HSE predicts that arsenic on the indium site near the Al2O3/InAs(001) interface (In-terminated InAs) (6.8 Å into the InAs from interface 1, the upper cation-terminated (001) face of InAs against Al2O3, at a site bonded to 4 As) (remark: one site in one model) has a net spin moment (charge state +1) of 1 μB, a length of the As atom's shortest bond, to As (charge state +1) of 2.502 Å, an intrinsic atomic orbital (IAO) charge of the As atom (charge state +1) of 0.26 e and a largest Hirshfeld spin of one atom, on As (charge state +1) of 0.18 μB.